compound, symmetry, case, method, remark, result
non-crystalline InGaZnO4, -, "H atom (neighbours In at 2.06 Å (which has 5 O), In at 2.08 Å (5 O); nearest O at 2.32 and 2.48 Å) at interstitial H (charge -1; as H on metal; nearest metals In at 2.1 Å, In at 2.1 Å, Zn at 2.7 Å, Ga at 2.7 Å and In at 2.7 Å)", DFT-r2SCAN, "such values missed their lab check, which had only other elements; a learned potential made the glass; usually not the lowest form at this charge", quadrupole coupling C_Q of ²H 0.024 MHz; field-gradient asymmetry η 0.59
α-quartz SiO2, P3221, "As on Si's site next to N on O's site, charge +1, spin 1/2, about C1 symmetry, nucleus: O with 1 Si at 1.67 Å and 1 As at 1.68 Å, 2.75 Å from the atom with the most spin", DFT-HSE06, -, net p spin on the atom (in its PAW sphere) 0.021 electrons